Compound, Symmetry, System, Functional, Remark, Result
Co2N2Sr, I4/mcm, -, HSE06, -, calculated gap between filled and empty levels 0.000 eV
BrCl3PdTl2, Amm2, "substitutional Se on the Br site (SeBr), 1/4 substitution", HSE06, -, calculated gap between filled and empty levels 0.942 eV; net spin moment of the cell 1 μB; largest spin moment on one atom 0.457 μB
SeTe3Zn4, P3m1, "neutral Zn self-interstitial (Zn_i), supercell size: 32 atoms", GGA-PBEsol, -, calculated gap between filled and empty levels 0.000 eV
Cu4GdIn, F-43m, "substitutional Ca on the Gd site (CaGd), 1/4 substitution", GGA-PBEsol, -, calculated gap between filled and empty levels 0.000 eV
Mg3BN3, P4/mmm, -, LDA, -, calculated gap between filled and empty levels 0.174 eV
Ruddlesden-Popper Sr2TiO4, I4/mmm, "P substituting for O (next to 2 Ti), 1 in 20", GGA-PBEsol, -, calculated gap between filled and empty levels 0.530 eV
CuInSTe, Cc, "Sb substituting for Te, 1 in 8", GGA-PBEsol, -, calculated gap between filled and empty levels 0.000 eV
CrF6Mg, P312, "neutral F self-interstitial (F_i), supercell size: 24 atoms", HSE12s, -, calculated gap between filled and empty levels 4.035 eV; net spin moment of the cell 5 μB; largest spin moment on one atom 1.763 μB
S8Sn3Ti, R-3m, "neutral Ti self-interstitial (Ti_i), supercell size: 24 atoms", GGA-PBEsol, doubtful: a label or description may not fit the structure that was computed, calculated gap between filled and empty levels 0.000 eV
SnH2F2, P21, "Ga substituting for Sn, 1 in 6", HSE06+D3(BJ), -, calculated gap between filled and empty levels 2.093 eV; net spin moment of the cell 1 μB
As3GaIn5P3, Pmm2, "substitutional Te on the P site (TeP) (site 3 of 3), 1/6 substitution", GGA-PBEsol, -, calculated gap between filled and empty levels 0.000 eV
F6GaNaSn, P312, "neutral Cu interstitial (Cu_i), supercell size: 27 atoms", r²SCAN, -, calculated gap between filled and empty levels 0.990 eV
K3NaMo2O8, P-3m1, "neutral F interstitial, 42-atom cell", LDA, -, calculated gap between filled and empty levels 0.903 eV
Al2N7Sc2Y3, C2/m, "substitutional As on the N site (AsN) (next to 3 Al and 3 Y), 1/21 substitution", LDA, -, calculated gap between filled and empty levels 0.000 eV
AsGa2InN2, P3m1, -, LDA, -, calculated gap between filled and empty levels 0.000 eV
Se3Te5Zn8, P3m1, "substitutional Sb on the Te site (SbTe) (site 5 of 5), 1/15 substitution", HSE06, -, calculated gap between filled and empty levels 0.000 eV
Pt2Se10Sn2Ti, P3m1, "substitutional Sb on the Pt site (SbPt) (site 1 of 2), 1/6 substitution", HSE06, -, calculated gap between filled and empty levels 0.000 eV
AlAs5In6Sb2, P1, -, rSCAN, -, calculated gap between filled and empty levels 0.076 eV
MgGa2Te4, R-3m, "neutral Te-on-Mg antisite, 28-atom cell", LDA, -, calculated gap between filled and empty levels 0.000 eV
Cd2HgSeTe2, C2, "substitutional Sb on the Te site (SbTe), 1/8 substitution", GGA-PBEsol, -, calculated gap between filled and empty levels 0.000 eV
α-PbO2-type SnO2, Pbcn, "Na substituting for Sn, 1 in 8", HSE06, "doubtful: the k-mesh, or the interpolation on it, may be too coarse", calculated gap between filled and empty levels 0.220 eV
AsIn7P6, R3m, "substitutional S on the P site (SP) (site 6 of 6), with 16.7% sulfur", SOGGA, -, calculated gap between filled and empty levels 0.000 eV
beta-MoSi2, -, "substitutional Ni on the Si site (NiSi), 1/18 substitution", r²SCAN, -, calculated gap between filled and empty levels 0.000 eV
CoO6RuSr, P312, "neutral O self-interstitial (O_i), supercell size: 27 atoms", GGA-PBEsol, -, calculated gap between filled and empty levels 0.045 eV